Calculations on Cu2HgSiTeS3 (space group Cm) with r2SCAN+rVV10 yield a calculated Kane parameter Ep for the transition across the lowest direct bandgap of 1.15 eV.
With r2SCAN+U, we obtain for ZnMnFe4O8 (space group F-43m) (gap: HSE06, wavelength: 589, thickness: 500) a calculated Kane parameter Ep for the transition across the lowest direct bandgap of 0.04 eV.
With DFT (r2SCAN), we obtain for Ba2CuScO4 (space group P4/mmm) (gap: HSE06, wavelength: 589, thickness: 500) a calculated Kane parameter Ep for the transition across the lowest direct bandgap of 0.11 eV.
With DFT (r2SCAN), we obtain for Ba2O(SeO4) (space group C2/m) (gap: HSE06, wavelength: 589, thickness: 500) a calculated Kane parameter Ep for the transition across the lowest direct bandgap of 0.23 eV.